Simulation summary

- α-cristobalite SiO2(101) with 4.9 Si-CH3 per nm², recoil ejection of H from the surface, kick along the outward normal to the H atom, which has 1 H-C bond to the surface and is outermost, 1.63 nm² cell at 0 K: HSE06 on r2SCAN geometries (remark: not checked against measurements) energy cost of removing a neutral hydrogen atom with all atomic positions fixed 4.91 eV
- low-density amorphous InGaZnO4 (5.24 g/cm³), O atom (bonded to 2 In and 2 Zn at 1.92 to 2.17 Å), defect-free, quenched sample 6: HSE06 on r2SCAN geometries (remark: such values missed their lab check; a learned potential made the glass) C_Q(¹⁷O) 3.47 MHz
- gaseous Ni(PMe3), name: (trimethylphosphine)nickel: B2GP-PLYP-D3(BJ)//ωB97X-D3(BJ) (remark: a ground state's spin is unsure) ΔE_elec(triplet − singlet) 1.26 eV
- CO2/Cu(111): rev-vdW-DF2 (remark: this method missed its lab check) adsorption energy, with more negative values meaning stronger binding -0.14 eV, formation energy referenced to gas-phase H2O, CH4 and H2 1.84 eV